Computed values

HSE06 on r2SCAN geometries run on extra Pt atom in fluorosilicate glass (SiOF) with 7% F, ground-state site in each structural model, averaged over models (remark: not checked against measurements; the glass is a bond-switching model) finished: (2+/+) double donor level above the valence band = 1.81 eV, (+/0) donor level above the valence band = 3.31 eV, (0/-) acceptor level above the valence band = 5.90 eV
r2SCAN+rVV10 run on zero-bias MIM junction of FE HfO2(001) (Pca2_1) with Mo(110) on both sides, 8 cation planes thick, bcc Mo strained to fit the film, abrupt single-domain model, polarization counted from cubic fluorite, with 1/2 N added for each outermost cation at its top interface, polarized away from the top interface, at the interface that the polarization points away from (remark: not checked against measurements) finished: maximum height of the film's O atoms above its outermost cation plane = 1.74 Å
r2SCAN run on amorphous In-Ga oxide (In:Ga = 2:1), O atom (of a hydroxyl; neighbours Ga at 1.86 Å (which has 5 O), In at 2.16 Å (5 O); H at 1.026 Å; 1.03 Å from the defect) at interstitial H (charge +1; as a hydroxyl; nearest metals In at 2.3 Å, Ga at 2.4 Å, Ga at 2.7 Å, In at 3.0 Å and In at 3.2 Å) (remark: not checked against measurements; a learned potential made the glass; without the cell's charged background, about 0.2 eV higher per unit of positive charge; with the core hole its sign may differ) finished: initial-state O 1s core-level shift (CLS) from the mean O binding energy in the defect-free film = 0.54 eV, O 1s BE shift (initial state only, same atom, defective minus pristine) = 0.88 eV
ωB97M-V//r2SCAN+rVV10 run on Ge(100)-(2×1), with one H on each dimer atom, reaction Ge-H* + GaMe3 → Ge-GaMe2* + CH4 (ligand exchange on a hydrogen-ended surface), 1.28 nm² cell (remark: not checked against measurements) finished: forward reaction barrier from the adsorbed state = 1.21 eV, ΔE‡ measured from the infinitely separated reactants = 0.65 eV, ΔE‡_rev (adsorbed products) = 1.89 eV, Ea,overall incl. desorption (largest energy increase from any state to a later one) = 1.21 eV
PBEsol on r2SCAN geometries run on rhenium (Re) (space group P6_3/mmc), dissolved Sc (remark: the same calculation in r2SCAN missed its lab check on differences between solutes) finished: activation energy for vacancy-mediated diffusion at equilibrium, referenced to the most stable site = 4.68 eV
ωB97M-V/SMD//B3LYP-D4 run on the aqueous cleavage of the Ge-O bond of Ge(OH)3-OSiH3 (a cluster model of SiGe's oxide) by acid hydrolysis with H3O⁺, 2 further explicit waters, etchant at 1 mol/L, associative path (remark: this method missed its lab check; probably too high, as the hydronium must stay beside the bond) finished: electronic energy of the post-reactive complex measured from the reactants at infinite separation = -26.9 kJ mol⁻¹
DD-RSH-CAM run on rock-salt lead(II) sulfide, Pd_{Pb} center (remark: spin-orbit coupling matters here, and is left out; less sure for a partly filled d or f shell; this method missed its lab check) finished: (0/2-) transition level above the valence band = 0.18 eV, (0/2-) transition level below the conduction band = 0.41 eV
PBEsol run on β-Si3N4(0001) with NH2 and NH coverages of 6.0 and 6.0 nm⁻², band of the antisymmetric Si-N stretch of NH bonded to two Si (one mode per cell) at the reacting site after the step N-H* + HfBr4 → N-HfBr3* + HBr, 1.5 nm² surface cell (remark: not checked against measurements; the product may have lower forms) finished: IIR per cell (E ⊥ surface) = 8.5 km/mol
r2SCAN run on amorphous In-Ga-Zn-O (In:Ga:Zn = 4:1:1), Ga atom (bonded to 5 O at 1.86 to 1.98 Å), defect-free, melt-quenched sample 7 (remark: such values missed their lab check; a learned potential made the glass) finished: ⁷¹Ga NMR quadrupolar coupling parameter C_Q = 10.6 MHz, η (EFG) = 0.61
r2SCAN+rVV10 run on surface formed by adsorbing HF on bare rutile SnO2(110) at an areal density of 3.1 nm⁻², reaction HF(g) → HF(surface, split or whole), 1.29 nm² supercell (remark: not checked against measurements; sensitive to the slab's thickness) finished: avg. reaction energy, zero to current coverage = -2.21 eV, mean energy change of the reaction on going from 2.3 nm⁻² to this coverage = -1.98 eV
r2SCAN+rVV10 run on pristine β-Ga2O3(010), O atom (in O2; bonded to O, and to Ga of the surface; accepting an H bond from O; one of 2 alike) of reacted H2O2 (split into O2 (on Ga) and 2 × H (on O)), surface concentration Γ = 0.73 nm⁻² (remark: the surface is metastable, as it has a lower form; other products may be lower) finished: O–O bond length = 1.49 Å, d(O–Ga_surf) = 1.87 Å, H-to-acceptor distance in the hydrogen bond received from oxygen = 1.86 Å, z coordinate relative to the highest non-hydrogen atom of the slab without adsorbate = 1.3 Å
DD-PBE0 on HSE06 geometries run on zinc-blende GaAs (space group F-43m), Ta on Ga's site, charge +1, spin 1/2, about D2d symmetry finished: sum of As atomic spin populations = 0.10 electrons, sum of Ga atomic spin populations = 0.15 electrons, sum of Ta atomic spin populations = 0.75 electrons
harmonic transition-state theory on RPBE//rev-vdW-DF2 run on reaction Si2Cl6* → 2 SiCl3* on Si-terminated tetragonal MoSi2(112) precovered with 3.0 (Cp) per nm², supercell area of 1.65 nm² (remark: the surface itself rearranges; the layer rearranges into a higher form than its reference, and a lower one may exist; the search may have missed a lower arrangement of the layer; DFT didn't follow the whole path; may be too fast, as any rise to the separated fragments isn't counted; further bonds break past the saddle; the reactant is unbound in this method, so this means little) finished: log10 of the forward rate constant in s⁻¹ at 200 °C = -26.0, log10 of the forward rate constant in s⁻¹ at 300 °C = -19.4, log10 of the forward rate constant in s⁻¹ at 400 °C = -14.7
ωB97X-D3(BJ) run on reactant complex of the gas-phase silylation Cu(dmap)2 + SiHCl3 → Cu(SiCl3)(dmap) + Hdmap, doublet; Hdmap: 1-dimethylamino-2-propanol, dmap: 1-dimethylamino-2-propoxide finished: ΔS with respect to the free reactants at 298 K and 1 bar = -169.5 J/(mol K), sum of Hirshfeld atomic charges Σq over the fragment from reactant 1 = 0.01 e, net spin population on the first reactant fragment = 1.00
HSE06 ΔSCF on r2SCAN+rVV10 geometries run on hydroxylated (001) surface of monoclinic HfO2 with 7.6 bridging OH groups per nm², C atom (bonded to H and 2 C) of intact adsorbed acetylacetone (enol), surface concentration Γ = 0.95 nm⁻² (remark: its lab check passed, but had no case like this; at best metastable, as a reacted form is lower) finished: binding energy Eb of the carbon 1s level with respect to the vacuum level of the surface without adsorbates (calibrated to one measured line) = 289.86 eV
r2SCAN run on rutile germania (space group P4_2/mnm), Au_{Ge} center, lowest-energy configuration for each charge state (remark: not checked against measurements) finished: (0/-) acceptor level above the valence band = 1.91 eV, shift per unit pressure of the (0/-1) defect level measured from the valence band edge, ET − EV = 13 meV/GPa, ∂(E_CBM − ε(0/-1))/∂P = 38 meV/GPa